Crystal, Space group, System, Method, Remark, Result
HfZrO₄, "Pc, #7", "pair made of an Al substitutional on Zr and a W substitutional on Hf, polar orthorhombic phase, Hf and Zr in alternate (001) planes, charge -2, spin 3/2, about C1 symmetry, nucleus: O with 1 Al at 1.87 Å, 1 W at 2.09 Å and 1 Zr at 2.15 Å, 2.09 Å from the atom with the most spin", r2SCAN on HSE06 geometries, in a test radical the isotropic part was over 25% off the all-electron value, isotropic ¹⁷O HFCC -8.49 MHz; electron–nuclear dipolar coupling constant T for ¹⁷O (A∥ = A_iso + 2T) 2.90 MHz
rutile TiO₂, "P4₂/mnm, #136", "Pt substitutional on Ti, charge -1, spin 1/2, about D2h symmetry, nucleus: O with 3 Ti at 1.95 Å, 4.55 Å from the atom with the most spin, mean of 2 alike", DD-PBE0 on HSE06 geometries, -, isotropic ¹⁷O HFCC -1.38 MHz; electron–nuclear dipolar coupling constant T for ¹⁷O (A∥ = A_iso + 2T) -1.17 MHz; ¹⁷O quadrupolar coupling constant CQ 1.28 MHz; local spin population from Voronoi analysis 0.007 electrons
monoclinic ZrO₂, -, "pair made of a Ti substitutional on Zr and an O-site vacancy, charge +1, spin 1/2, on the O site with 3 Zr at a mean 2.09 Å, about C1 symmetry, nucleus: O with 1 Ti at 1.95 Å and 2 Zr at 2.11 to 2.17 Å, 1.95 Å from the atom with the most spin", HSE06, -, isotropic ¹⁷O HFCC 4.88 MHz; electron–nuclear dipolar coupling constant T for ¹⁷O (A∥ = A_iso + 2T) -1.71 MHz; local spin population from Voronoi analysis -0.001 electrons; s-orbital spin population in the atom's PAW sphere -0.001 electrons; Np↑ − Np↓ in the atom's PAW sphere -0.012 electrons
cubic Y₂O₃, -, "pair made of a Ca substitutional on Y and H in an interstitial position, charge -1, spin 1/2, on the Y site with 6 O at a mean 2.28 Å, about C1 symmetry, nucleus: O with 4 Y at 2.24 to 2.34 Å and 1 H at 2.54 Å, 2.54 Å from the atom with the most spin, mean of 2 alike", DD-PBE0 on HSE06 geometries, this charge is never the stable one, isotropic ¹⁷O HFCC -11.5 MHz; electron–nuclear dipolar coupling constant T for ¹⁷O (A∥ = A_iso + 2T) -6.73 MHz; ¹⁷O quadrupolar coupling constant CQ -0.83 MHz; local spin population from Voronoi analysis 0.037 electrons
monoclinic HfO₂, "P2₁/c, #14", "pair made of a Nb substitutional on Hf and an Y substitutional on Hf, charge +1, spin 1/2, about C1 symmetry, nucleus: O with 2 Hf at 2.14 to 2.16 Å and 1 Y at 2.37 Å, with the most spin", r2SCAN on HSE06 geometries, in a test radical the isotropic part was over 25% off the all-electron value, isotropic ¹⁷O HFCC -76.8 MHz; electron–nuclear dipolar coupling constant T for ¹⁷O (A∥ = A_iso + 2T) -97.9 MHz
α-Al₂O₃, "R-3c, #167", "Ir substitutional on Al, charge +2, spin 1, about C1 symmetry, nucleus: O with 3 Al at 1.88 to 2.04 Å and 1 Ir at 1.95 Å, 1.95 Å from the atom with the most spin", r2SCAN on HSE06 geometries, in a test radical the isotropic part was over 25% off the all-electron value, isotropic ¹⁷O HFCC -7.16 MHz; electron–nuclear dipolar coupling constant T for ¹⁷O (A∥ = A_iso + 2T) -7.73 MHz
zincite (ZnO), -, "pair made of a S substitutional on O and a S substitutional on O, charge +1, spin 1/2, about Cs symmetry, nucleus: O with 4 Zn at 1.93 to 1.99 Å, 3.36 Å from the atom with the most spin, mean of 4 alike", r2SCAN on HSE06 geometries, this charge is never the stable one; in a test radical the isotropic part was over 25% off the all-electron value, isotropic ¹⁷O HFCC -1.76 MHz; electron–nuclear dipolar coupling constant T for ¹⁷O (A∥ = A_iso + 2T) -2.66 MHz
bixbyite In2O3, Ia-3, "Rh on In's site, charge +1, spin 1/2, on the In site with 6 O at a mean 2.18 Å, about Ci symmetry, nucleus: O with 4 In at 2.11 to 2.24 Å, 4.06 Å from the atom with the most spin, mean of 2 alike", PBEsol on HSE06 geometries, -, isotropic ¹⁷O HFCC -4.67 MHz; electron–nuclear dipolar coupling constant T for ¹⁷O (A∥ = A_iso + 2T) -4.11 MHz; ¹⁷O quadrupolar coupling constant CQ -1.85 MHz; local spin population from Voronoi analysis 0.025 electrons
β-Ga₂O₃, -, "pair made of a C substitutional on O and a Zn substitutional on Ga, charge 0, spin 1/2, on the Ga site with 4 O at a mean 1.84 Å and the O site with 3 Ga at a mean 1.87 Å, about C1 symmetry, nucleus: O with 1 C at 1.46 Å and 2 Ga at 2.00 Å, 1.46 Å from the atom with the most spin", r2SCAN on HSE06 geometries, in a test radical the isotropic part was over 25% off the all-electron value, isotropic ¹⁷O HFCC -19.0 MHz; electron–nuclear dipolar coupling constant T for ¹⁷O (A∥ = A_iso + 2T) -9.98 MHz
HfSiO₄, "I4₁/amd, #141", "Sn substitutional on Hf, charge +1, spin 1/2, about C1 symmetry, nucleus: O with 1 Si at 1.60 Å and 2 Hf at 2.11 to 2.26 Å, 2.63 Å from the atom with the most spin", HSE06, -, isotropic ¹⁷O HFCC -0.90 MHz; electron–nuclear dipolar coupling constant T for ¹⁷O (A∥ = A_iso + 2T) -4.33 MHz; ¹⁷O quadrupolar coupling constant CQ -2.54 MHz; asymmetry parameter η 0.84; local spin population from Voronoi analysis 0.022 electrons; Np↑ − Np↓ in the atom's PAW sphere 0.021 electrons
periclase (MgO), -, "pair made of a Na substitutional on Mg and a Mg-site vacancy, charge 0, spin 3/2, about Cs symmetry, nucleus: O with 4 Mg at 2.02 to 2.17 Å and 1 Na at 2.25 Å, with the most spin, mean of 2 alike", r2SCAN on HSE06 geometries, in a test radical the isotropic part was over 25% off the all-electron value, isotropic ¹⁷O HFCC -26.7 MHz; electron–nuclear dipolar coupling constant T for ¹⁷O (A∥ = A_iso + 2T) -33.1 MHz
quartz (SiO₂), "P3₂21, #154", "pair made of a Ge substitutional on Si and a S substitutional on O, charge -1, spin 1/2, about C1 symmetry, nucleus: O with 2 Si at 1.61 Å, 3.42 Å from the atom with the most spin", PBEsol on HSE06 geometries, "a lower, rearranged state exists", isotropic ¹⁷O HFCC -9.08 MHz; electron–nuclear dipolar coupling constant T for ¹⁷O (A∥ = A_iso + 2T) -0.74 MHz; ¹⁷O quadrupolar coupling constant CQ -5.22 MHz; local spin population from Voronoi analysis 0.016 electrons
α-quartz GeO₂, "P3₁21, #152", "pair made of a Hf substitutional on Ge and a N substitutional on O, charge +1, spin 1, about C1 symmetry, nucleus: O with 2 Ge at 1.73 to 1.74 Å, 2.7 Å from the atom with the most spin", PBEsol on HSE06 geometries, -, isotropic ¹⁷O HFCC -9.09 MHz; electron–nuclear dipolar coupling constant T for ¹⁷O (A∥ = A_iso + 2T) -2.58 MHz; ¹⁷O quadrupolar coupling constant CQ -7.27 MHz; local spin population from Voronoi analysis 0.036 electrons
hexagonal La₂O₃, -, "Ti substitutional on La, charge 0, spin 1/2, about Cs symmetry, nucleus: O with 1 Ti at 2.03 Å and 3 La at 2.45 to 2.51 Å, 2.03 Å from the atom with the most spin", HSE06, -, isotropic ¹⁷O HFCC 1.61 MHz; electron–nuclear dipolar coupling constant T for ¹⁷O (A∥ = A_iso + 2T) -4.93 MHz; ¹⁷O quadrupolar coupling constant CQ -0.88 MHz; asymmetry parameter η 0.84; local spin population from Voronoi analysis 0.034 electrons; Np↑ − Np↓ in the atom's PAW sphere 0.011 electrons
tetragonal SrTiO3, I4/mcm, "Al on Ti's site next to interstitial H, charge +1, spin 1/2, about C1 symmetry, nucleus: O with 2 Ti at 1.93 to 2.00 Å and 2 Sr at 2.65 to 2.66 Å, 2.8 Å from the atom with the most spin", PBEsol on HSE06 geometries, some of the distortion may be the host's own, isotropic ¹⁷O HFCC -5.20 MHz; electron–nuclear dipolar coupling constant T for ¹⁷O (A∥ = A_iso + 2T) -8.45 MHz; ¹⁷O quadrupolar coupling constant CQ -0.95 MHz; local spin population from Voronoi analysis 0.054 electrons